## CsPd2H [Fd-3m, #227]
optB88-vdW results
remark: without LO-TO splitting
top optical phonon: 1055 cm⁻¹

## CuGeBiTe [R3m, #160]
HSE06 results
calculated band gap: 0.00 eV

## CaPdAlSi2 [I-4m2, #119]
PBEsol results
volume: 17.2 Å³ per atom

## YMn2SnSi [Cmcm, #63]
r2SCAN+SOC results
net moment: 1.46 μB per atom

## Nb3CrC4 [Pm-3m, #221], +2% biaxial strain in the (001) plane, other dimensions held
HSE06 results
lowest optical phonon at the zone centre (negative if imaginary): 187.7 cm⁻¹

## Tl2Ga2S3Te [P3m1], at 1.5 GPa
MACE-MPA-0+D3(BJ) (machine-learned potential) results
remark: without LO-TO splitting
top optical phonon: 280 cm⁻¹

## Ga2AlAsSe3 [Cm]
LDA results
energy of formation: -0.57 eV per atom

## Ba2SrCa [Pmmm, #47]
PBEsol results
lowest optical phonon at the zone centre (negative if imaginary): 26.30 cm⁻¹
electron-phonon coupling constant λ: 0.285
electrons' mean free path at 300 K: 7.338 nm

## FeAlGe [P4/nmm, #129]
WC results
density of states within about 0.4 eV of the Fermi level: 0.632 states/eV per atom

## Cd2GeSiBi4 [I-4], at 3 GPa
r2SCAN+SOC results
density of states within about 0.2 eV of the Fermi level: 0.086 states/eV per atom

## MgSc3Pt2 [P4/mmm, #123]
PBEsol results
density of states within about 0.2 eV of the Fermi level: 0.753 states/eV per atom
shear modulus (Hill average): 43.50 GPa
Young's modulus (Hill average): 112.5 GPa
elastic constant C11: 159.7 GPa
elastic constant C12: 92.28 GPa
elastic constant C13: 63.90 GPa

## TiGaAs [P4/nmm, #129]
PBEsol results
energy of formation: -0.56 eV per atom

## LiMgPtAs [F-43m, #216]
TM results
energy of formation: -0.55 eV per atom

## LaZnAl [Imm2, #44]
N12 results
energy of formation: -0.47 eV per atom

## CaHg [Cmcm, #63]
HSE06 results
calculated band gap: 0.00 eV
experimental value: CaHg (B2 (CsCl type), Pm-3m): band gap 0 eV (a metal, no gap)

## InGaAl2SbAs3 [Cm, #8]
PBEsol results
longitudinal speed of sound in a polycrystal: 4.714 km/s
transverse speed of sound in a polycrystal: 2.641 km/s
elastic Debye temperature: 297.4 K

## RbCdYBr5Cl [P1, #1]
PBEsol results
remark: without LO-TO splitting
top optical phonon: 248 cm⁻¹

## YNbO4 [C2/m, #12]
PBEsol results
remark: without LO-TO splitting
top optical phonon: 840 cm⁻¹
experimental value: YNbO4 (M fergusonite (monoclinic), C2/c): highest zone-centre phonon 815 cm⁻¹ (powder, Raman-active modes only, Raman spectroscopy)

## Li2HgSiS3Te [Cm, #8]
HSE06 results
calculated band gap: 2.03 eV

## Bi8Te3S9 [Pm, #6]
r2SCAN+D3(BJ) results
mean electron mass: 0.34 electron masses

## Nb2OsNiSn2 [I-42d]
PET-OMat-S (machine-learned potential) results
bulk modulus: 159 GPa

## InHHfF6 [P1, #1]
PBEsol results
lowest optical phonon at the zone centre (negative if imaginary): 28.06 cm⁻¹
mean electronic relative permittivity: 2.365
long-wavelength refractive index (mean over directions): 1.538

## GaPSiSe [P3m1]
LDA results
mean electron mass: 0.29 electron masses

## Al4NP3 [Amm2, #38]
PBEsol results
shear modulus (Hill average): 49.98 GPa
Young's modulus (Hill average): 128.1 GPa
Poisson's ratio (Hill average): 0.281
Vickers hardness (empirical estimate): 7.547 GPa
longitudinal speed of sound in a polycrystal: 8.027 km/s
transverse speed of sound in a polycrystal: 4.427 km/s

## Hf3Si [I4/mmm, #139]
PBEsol results
volume: 19.1 Å³ per atom

## Ba2SrIn [P4/mmm, #123]
PBEsol results
resistivity at 300 K: 66.4 μΩ cm

## CaAg2As2 [P-3m1, #164]
HSE12 results
density of states within about 0.2 eV of the Fermi level: 0.384 states/eV per atom

## ZrTi3Zn2N2 [Pm, #6]
AM05 results
remark: doubtful: it includes the strain energy of another functional's geometry
energy of formation: -1.16 eV per atom

## NaGeCl3 [R3c, #161], +2.25% biaxial strain in the (0001) plane, other dimensions held
r2SCAN results
energy relative to the unstrained cell: 1.616 meV/atom
mean in-plane stress, positive in tension: 0.362 GPa

## Ba3GaN3 [P63/m, #176]
PET-OMat-S+D3(BJ) (machine-learned potential) results
energy of formation: -0.64 eV per atom

## CeFeGe3 [I4mm, #107], +2% uniaxial strain along [001], other dimensions held
rev-vdW-DF2 results
remark: doubtful: the average over energy may be far from the value at the Fermi level itself, and can even change the other way
density of states within about 0.2 eV of the Fermi level: 1.736 states/eV per atom

## V2MoN3 [R32, #155]
PBEsol results
elastic constant C33: 898.4 GPa
elastic constant C44: 242.3 GPa
Poisson's ratio (Hill average): 0.213
longitudinal speed of sound in a polycrystal: 9.805 km/s
transverse speed of sound in a polycrystal: 5.923 km/s
elastic Debye temperature: 941.6 K